First-principles data

ZrN (Fm-3m), dissolved Rh, rich limits set by the pure elements or spontaneous vacancies, ignoring other compounds | optB86b-vdW on r2SCAN geometries (remark: the same calculation in r2SCAN missed its lab check) | equilibrium activation energy for diffusion by the Zr vacancy mechanism, relative to its most stable site (Zr-rich limit) 7.26 eV | equilibrium activation energy for diffusion by the N vacancy mechanism, relative to its most stable site (Zr-rich limit) 3.30 eV | equilibrium activation energy for diffusion by the Zr vacancy mechanism, relative to its most stable site (N-rich limit) 2.59 eV | equilibrium activation energy for diffusion by the N vacancy mechanism, relative to its most stable site (N-rich limit) 9.91 eV
zirconium monocarbide (No. 225), Na in solid solution, rich limits from the elemental reference phases or the onset of spontaneous vacancy formation, neglecting secondary compound phases | PBEsol on r2SCAN geometries (remark: the same calculation in r2SCAN missed its lab check) | equilibrium activation energy for diffusion by the Zr vacancy mechanism, relative to its most stable site (Zr-rich limit) 9.99 eV | equilibrium activation energy for diffusion by the Zr vacancy mechanism, relative to its most stable site (C-rich limit) 9.02 eV